DFT results

Calculations on CaCl9Pb2Rb3 (P-3m1) with r²SCAN+rVV10 yield a volume per atom of 33.7 A^3/atom.

Calculations on AlMgRhZr (F-43m) with r2SCAN yield a formation energy per atom of -0.64 eV atom⁻¹.